Calculated properties

HISS run on near-interface oxygen vacancy in a-Al2O3/a-InGaZnO4, 1.6 Å deep in a-InGaZnO4, measured from interface 2 (remark: one site in one model; shallow levels aren't counted; includes a wider rearrangement of the stack; a lower structure may be missing) finished: preferred charge state for a Fermi level at the valence band top of amorphous InGaZnO4 = 2 e, stable charge state at the CBM of amorphous InGaZnO4 = 0.00 e
TASK run on an O vacancy with 2 N in place of 2 O beside it near the interface of amorphous SiO2 on amorphous InGaZnO4, 1.3 Å into the amorphous InGaZnO4 from interface 1 (remark: one site in one model; shallow levels aren't counted; the defect moves or rebonds away from this site; a nearby site is lower; a lower state of another sort isn't counted; includes a wider rearrangement of the stack) finished: preferred charge state for a Fermi level at the valence band top of amorphous InGaZnO4 = 4 e, stable charge state at the CBM of amorphous InGaZnO4 = 0.00 e